DFT results

Within harmonic transition-state theory on rev-vdW-DF2, CH3CNC* → CH2CNC* + H* on Rh(111) (remark: this method missed its lab check on barriers) is found to have a log₁₀ of the forward rate constant k_f (s⁻¹) at 200 °C of 7.1, a log₁₀ of the forward rate constant k_f (s⁻¹) at 300 °C of 7.9, a log₁₀ of the forward rate constant k_f (s⁻¹) at 400 °C of 8.5 and a log10 of the reverse reaction rate per site in s⁻¹ at unit coverages and 300 °C of 7.7. the reaction N2* → 2 N* on Ir(111) precovered with 3.9 NH per nm² (1.03 nm² cell) was studied in harmonic transition-state theory on RPBE//rev-vdW-DF2 (remark: the layer rearranges into a lower form than its reference; the barrier may be far too high, as the path may not begin at the reactant's lowest pose; counts from the reactant's rearranged layer; the top may be too high, as its layer is in a higher form than the reactant's; the search may have missed a lower arrangement of the layer), where its log₁₀ of the forward rate constant k_f (s⁻¹) at 200 °C equals -21.4, its log₁₀ of the forward rate constant k_f (s⁻¹) at 300 °C equals -15.6, its log₁₀ of the forward rate constant k_f (s⁻¹) at 400 °C equals -11.5 and its log10 of the reverse reaction rate per site in s⁻¹ at unit coverages and 300 °C equals -7.6. Within harmonic transition-state theory on optB88-vdW//rev-vdW-DF2, the reaction SiH* → H* + Si* on Ru/Si-terminated CsCl-type RuSi(110) (remark: the same calculation in rev-vdW-DF2 missed its lab check on barriers) is found to have a log₁₀ of the forward rate constant k_f (s⁻¹) at 200 °C of 9.2, a log₁₀ of the forward rate constant k_f (s⁻¹) at 300 °C of 9.9, a log₁₀ of the forward rate constant k_f (s⁻¹) at 400 °C of 10.5 and a log10 of the reverse reaction rate per site in s⁻¹ at unit coverages and 300 °C of 11.0. Within harmonic transition-state theory on rev-vdW-DF2, the reaction cyclo[C(CH2CH3)CH2CHCHCHCH]* → PhEt* + H* on Ru(0001) (PhEt: ethylbenzene) (remark: this method missed its lab check on barriers) is found to have a log₁₀ of the forward rate constant k_f (s⁻¹) at 200 °C of 9.7, a log₁₀ of the forward rate constant k_f (s⁻¹) at 300 °C of 10.5, a log₁₀ of the forward rate constant k_f (s⁻¹) at 400 °C of 11.0 and a log10 of the reverse reaction rate per site in s⁻¹ at unit coverages and 300 °C of 3.0.